compound & system & functional & remark & result \\
\hline
HBr adsorbed on the α-quartz SiO2 (0001) surface (9.7 geminal silanols nm⁻²) & molecular adsorbate, areal density 0.70 nm⁻² & CCSD(T)-corrected RPA+rSE//r2SCAN+rVV10 & not checked against measurements & adsorption energy (negative if bound) -0.22 eV \\
Mo(321) with adsorbed NO & - & r2SCAN+rVV10//rev-vdW-DF2 & the same calculation in rev-vdW-DF2 missed its lab check; some starts fell apart, so it may be short-lived & adsorption energy (negative if bound) -3.75 eV; formation energy (against NH3(g), H2O(g) and H2(g)) 0.70 eV \\
aniline adsorbed on Si0.5Ge0.5(100)-(2×1), with one Cl on each dimer atom & molecular adsorbate, areal density 0.82 nm⁻² & ωB97M-V//r2SCAN+rVV10 & not checked against measurements; one random arrangement of the alloy & adsorption energy (negative if bound) -0.55 eV \\
AlClI2 adsorbed on the Al/Ni termination of NiAl(110) & - & optB88-vdW//rev-vdW-DF2 & the same calculation in rev-vdW-DF2 missed its lab check; a pose with a barely broken bond is lower; some starts fell apart, so it may be short-lived & adsorption energy (negative if bound) -1.94 eV; formation energy (against Al(s), HCl(g), HI(g) and H2(g)) -5.00 eV \\
H2O adsorbed at the hydroxylated (001) surface of anatase TiO2, with a terminal OH density of 4.7 nm⁻² & molecular adsorbate, areal density 0.78 nm⁻² & RPA@PBEsol//r2SCAN+rVV10 & not checked against measurements; the real surface's reconstruction is left out & adsorption energy (negative if bound) -0.54 eV \\
iPrOH adsorbed on bare NiSi(010), in the setting Pnma, whose b is the shortest axis & molecular adsorbate, areal density 0.89 nm⁻² & vdW-DF2 & not checked against measurements; the thin slab distorts; the surface is metastable, as it has a lower form & adsorption energy (negative if bound) -0.69 eV \\
SiH(NMe2)3 adsorbed on a free sheet of graphene & molecular adsorbate, areal density 0.77 nm⁻² & RPBE-D3//r2SCAN+rVV10 & not checked against measurements & adsorption energy (negative if bound) -0.57 eV \\
SiMe3(OEt) adsorbed on bare Cu(111) & coverage 0.67 per nm², intact & r2SCAN+rVV10 & this method missed its lab check & adsorption energy (negative if bound) -0.81 eV \\